r²SCAN run on V6GaAl (space group Pm-3) finished: volume = 14.1 Å³/atom
r2SCAN+rVV10 run on C9H16N3O2P (space group P21) finished: stiffness matrix element C44 = 8.0 GPa, stiffness matrix element C55 = 5.6 GPa, stiffness matrix element C66 = 9.6 GPa, stiffness matrix element C15 = -1.7 GPa, stiffness matrix element C25 = 0.2 GPa, stiffness matrix element C35 = 2.8 GPa
r²SCAN run on Cu2RuTa (space group I4/mmm) finished: magnitude of C_Q(Ru) = 136 MHz, highest Ru NQR frequency = 40.9 MHz, electric field gradient (EFG) V_zz at copper nuclei = -2.35 ×10²¹ V/m², EFG asymmetry (Cu) = 0.00, magnitude of C_Q(Cu) = 12.5 MHz, highest Cu NQR frequency = 6.24 MHz
r²SCAN run on InZn2Au4 (space group Cmcm) finished: ω_p = 6.29 eV, v_F,rms = 10.1 ×10⁵ m/s, ρ_0 × λ = 13.5 ×10⁻¹⁶ Ω m², lowest Drude plasma frequency = 5.09 eV, ω_p,max = 7.22 eV, resistivity–mean free path product along the best axis = 10.6 ×10⁻¹⁶ Ω m²